Task: estimate the r2SCAN+rVV10 result for CsSbSe3 [No. 71].
Answer: V/N 35 A^3/atom

Task: estimate the r2SCAN+U+rVV10 result for NaNi2AlO6 [Pnma].
Answer: shear elastic modulus 113 GPa and Young's modulus E 280 GPa

Task: estimate the r2SCANh result for Cu15B16HSe31S [No. 1].
Answer: V/N 17 A^3/atom

Task: estimate the PBEsol result for CsMg2Au4 [No. 123].
Answer: ρ 9.62 g cm⁻³, energy relative to the most stable decomposition products 134 meV/atom and density of states at the Fermi energy 0.34 per eV per atom

Task: estimate the r2SCAN result for CaScAl [I4/mmm].
Answer: calculated bandgap energy 0.0 eV

Q: What does r2SCAN give for Cd2Zr3O8 [No. 12]?
A: The V/N is 14 A^3/atom.

Task: estimate the PET-MAD, on structures that it relaxed and DFT didn't result for a (111)-oriented surface of Re2FeNi12Ir8B6 [No. 225] (remark: on the Ir side of (111), next to Fe and Ni).
Answer: co-adsorption energy of neighbouring H2O fragments from a machine-learning interatomic potential at its own optimised geometries -1.56 eV

Q: What does r2SCAN give for the (001) surface of Co3B [Pnma]?
A: The electron work function is 4.7 eV.